{"compound": "gaseous SbCl3(OH2)", "method": "PBE0-D3(BJ)", "Sb-Cl bond length (central atom to ligand) [Å]": 2.358, "Sb-O bond length (central atom to ligand) [Å]": 2.757, "central Sb atomic charge from intrinsic atomic orbitals [e]": 1.11, "Bader partial charge on the Sb centre [e]": 1.66}